DFT results

| Crystal | Space group | System | Functional | Density of states within about 0.2 eV of the Fermi level [states/eV per atom] | Spin polarisation near the Fermi level [%] | Largest spin moment on one atom [μB] |
|---|---|---|---|---|---|---|
| tetragonal Ni8Te | I4/mmm | (001) surface plane, 5.4 Å thin film | r2SCAN | 1.123 | -66.06 | 0.752 |